DFT results

LDA gives a two-dimensional crystal of SnPtSe4 (C2/m) (1-layer slab) a directionally averaged hole effective mass (harmonic mean) of 0.428 m₀.

GGA-PBEsol predicts that a two-dimensional crystal of α-PtO2 (P-3m1) (4-layer) has a directionally averaged hole effective mass (harmonic mean) of 1.892 m₀.

GGA-PBE predicts that KNaY4Cu2S8 (Amm2) has a directionally averaged hole effective mass (harmonic mean) of 0.683 m₀.

PBE+D3(BJ) gives a sheet of 1T-HfSe2 (P-3m1) (2 layers) (remark: doubtful) a directionally averaged hole effective mass (harmonic mean) of 0.178 m₀.

GGA-PBEsol predicts that Tl2BiAsCl8 (Immm) has a directionally averaged hole effective mass (harmonic mean) of 0.492 m₀.

GGA-PBEsol gives ordered GeSe1.5S0.5 (C2) a directionally averaged hole effective mass (harmonic mean) of 0.426 m₀ and a mixing energy relative to GeSe2 and GeS2 in the I-42d structure of 2.702 meV atom⁻¹.

LDA predicts that MgSnPbBr6 (P312) has a directionally averaged hole effective mass (harmonic mean) of 0.527 m₀.

GGA-PBE gives BaSrZrSnO6 (I-4) (remark: doubtful) a directionally averaged hole effective mass (harmonic mean) of 2.435 m₀.

GGA-PBEsol predicts that CsAg2Cl2Br (P21/m) (remark: doubtful) has a directionally averaged hole effective mass (harmonic mean) of 1.789 m₀.

GGA-PBE gives TiSiO4 (C2) (remark: doubtful) a directionally averaged hole effective mass (harmonic mean) of 1.729 m₀.

optB88-vdW predicts that a two-dimensional crystal of ordered In0.5Ga0.5S (P6_3mc) (3-layer) has a directionally averaged hole effective mass (harmonic mean) of 3.903 m₀.

GGA-PBEsol predicts that ordered AlAs0.5Sb0.5 (P3m1) (remark: doubtful: the gap is so narrow that the bands may be inverted) has a directionally averaged hole effective mass (harmonic mean) of 0.222 m₀.